Computed values

## 4H-CSi (space group P6₃mc, #186), native C interstitial adjacent to substitutional Ga on the Si site, minimum-energy configuration at every charge state
DD-r²SCAN results
remark: not checked against measurements
relaxation volume ΔV_rel of the -1 charge state, Fermi energy at the valence band edge: 15.1 Å³
relaxation volume (charge state -1, electron reservoir at the CBM): 14.6 Å³
change in formation energy per unit tensile biaxial strain in the (001) plane for charge state -1 with the Fermi level at the valence band maximum: -404 meV/%
strain derivative of the defect formation energy for uniaxial stress along [100] (tensile strain positive), charge state -1, EF at the VBM, minimum over defect orientations: -268 meV/%
formation energy change per unit tensile strain under [100] uniaxial stress, highest value over orientations, q = -1, EF at the valence band maximum: -108 meV/%

## monoclinic HfO2 (space group P21/c), S on O's site next to S on O's site, in its lowest form at each charge
hybrid DFT (HSE06) results
remark: not checked against measurements
relaxation volume ΔV_rel of the +2 charge state, Fermi energy at the valence band edge: 9.2 Å³
relaxation volume (charge state +2, electron reservoir at the CBM): 9.3 Å³
change in formation energy per unit tensile biaxial strain in the (001) plane for charge state +2 with the Fermi level at the valence band maximum: -396 meV/%
strain derivative of the defect formation energy under uniaxial tension along [100], charge state +2, Fermi level at the VBM: -11 meV/%